Computed values

(2×2) phase of fcc-site O on Ir(111) at 1/4 ML coverage, F atom (bonded to C, and to Ir of the surface) of intact adsorbed CF3, coverage 0.98 per nm² | PBEsol ΔSCF on r²SCAN+rVV10 geometries (remark: its lab check passed, but had no case like this; a bond of the surface opens) | F 1s binding energy (referenced to the Fermi level, calibrated to one measured line): 685.35 eV
reaction of the H2PO4⁻ anion with Ti(OH)3–OTi(OH)3 (model compound for TiO2) that cleaves the Ti–O linkage in water, 3 further explicit waters, etchant at 1 mol/L, a path on which the metal first binds the new group | ωB97M-V/SMD//B3LYP-D4 (remark: this method missed its lab check; includes the metal's uptake of water; the metal may hold too few waters; forms with a further bridge, which can be much lower, were left out) | relative electronic energy of the pre-reactive complex (separated reactants set to zero): -94.2 kJ mol⁻¹ | electronic energy, with respect to the isolated reactants, of the intermediate with the bond unbroken and a new group other than H2O bound to the metal centre: -122.0 kJ mol⁻¹ | relative electronic energy of TS2 (Ti-O scission, separated reactants as zero): -73.0 kJ mol⁻¹ | product complex (PC) electronic energy relative to infinitely separated reactants: -82.7 kJ mol⁻¹
AlN(10-10) (clean surface), reaction N2H4(g) → N2H3* + H* (dissociative adsorption; N2H3 goes to the Al atom and H to the N atom) at two top atoms that face each other across a trough (bare Al and bare N), 1.23 nm² cell | rev-vdW-DF2//r²SCAN+rVV10 (remark: r2SCAN+rVV10 missed its lab check on barriers) | E(TS) − E(adsorbed reactants): 0.06 eV | TS energy relative to isolated reactants: -2.56 eV | backward energy barrier: 0.61 eV
Ti at the coincidence interface of Cu(111) with two sheets of 2H-MoS2, one solute atom per 1.04 nm², matched at 19:12 surface cells, rotated by 6.6°, MoS2 strained by -0.2% and -0.2% | RPBE+D4 (remark: the same calculation in r2SCAN missed its lab check; an idealized interface, with no sites tried inside the MoS2; includes a transfer of charge that parted faces wouldn't have) | change in ideal work of separation per segregant atom, Rice-Wang thermodynamic model, segregant on the MoS2 fracture surface (negative if embrittling): 2.51 eV
Ni2Si (#62), Pt in solid solution, rich limits set by the pure elements or spontaneous vacancies, ignoring other compounds | r2SCAN (remark: this method missed its lab check) | Ni-rich equilibrium activation enthalpy of diffusion via V_Ni, with its most stable site as the zero of energy: 2.32 eV | Q (V_Ni mechanism, equilibrium, Si-rich, from the most stable site): 1.53 eV
amorphous Ga-Zn oxide (Ga:Zn = 1:1), O atom (bonded to 2 Ga and 2 Zn; 3.87 Å from the defect) at an O vacancy holding two H (charge +2; as one H on metal and a hydroxyl; the missing O was bonded to 2 Ga and 1 Zn; nearest metals Ga at 1.7 Å, Ga at 1.9 Å, Zn at 2.3 Å, Zn at 2.7 Å and Ga at 3.4 Å) | LAK on r²SCAN geometries (remark: such values missed their lab check; a learned potential made the glass) | C_Q (e²qQ/h) of ¹⁷O: 2.46 MHz
Ge dangling bond back-bonded to three Si atoms near the SiO2/relaxed Si0.75Ge0.25(001) interface, 0.5 Å into the Si0.75Ge0.25 from interface 2, total charge 0, reaction: Ge-H → bare Ge + H in a nearby bond | HSE06 (remark: one path at one site in one model; more than one step, with one saddle converged; the products have a lower arrangement; this method missed its lab check) | barrier height for the reverse reaction: 0.30 eV
wurtzite AlN co-doped with Zn (8.33% of cation sites) and Zr (8.33% of cation sites), (0001) film at +3% biaxial strain, one quasi-random Al40Zn4Zr4N48 cell, lowest unconstrained path found for polarization reversal in 48 formula units | r²SCAN+rVV10 | V/N_cation at the transition state: 22.48 Å^3 | saddle-point c/a ratio: 1.499 | theoretical band gap E_g (at the transition state): 2.52 eV
monoclinic HfO2(010) between Mo(110) electrodes with 5.6 more O per nm², Hf atom (bonded to 1 N at 2.03 Å and 5 O at 2.11 to 2.21 Å; bonded to the added N; 3.2 Å into the monoclinic HfO2(010) from the electrode's outer plane) at N on O's site (4.5 Å into the monoclinic HfO2(010) from the electrode's outer plane) in a stack | PBEsol ΔSCF on r²SCAN geometries (remark: atoms' shifts narrowly missed their lab check; one small model of the interface; the oxide's binding energies are probably too high) | Hf 4f XPS binding energy difference (solid vs. Fermi level minus gas-phase HfF4 vs. vacuum level): -9.06 eV
monoclinic HfO2 (P21/c) with Mg on 3.12% of its metal sites, 1.56% of its O sites vacant as charge compensation and an extra 1.56% vacant without it, stress-free, one quasi-random Hf31MgO62 cell | HSE06 on r²SCAN+rVV10 geometries (remark: not checked against measurements) | energy of the highest filled state with respect to the polar Pca2_1 phase's, with the anions as the alignment reference: -0.20 eV | conduction band edge relative to that of the polar Pca21 phase, with levels aligned at the anions: -0.04 eV
Ga at an W site in a-W4N, mean over sites | r2SCAN (remark: a learned potential made the glass) | QTAIM charge of Ga: -0.11 e | Bader volume of Ga: 13.9 Å^3 | Ga magnetic moment: 0 μ_B | first-neighbour distance of the Ga atom: 2.51 Å
a-Si:H with 10 at.% H (H12Si108 model), reaction Si-H + NH3 → Si-NH2 + H2 of one molecule with one Si-H bond, at one 1.5 Å bond picked for a low transition state, with the attacked Si bonded to H at 1.50, Si at 2.32, Si at 2.36 and Si at 2.37 Å, and the leaving H to 1 Si, at the transition state | r²SCAN+rVV10 (remark: a learned potential made the glass; the highest of 2 saddles) | atoms-in-molecules (AIM) charge on the Si undergoing attack: 0.72 e | partial charge (Bader) on the leaving H: -0.52 e | Bader charge on the N atom of the molecule: -1.41 e | AIM charge on the hydrogen atom being transferred: 0.47 e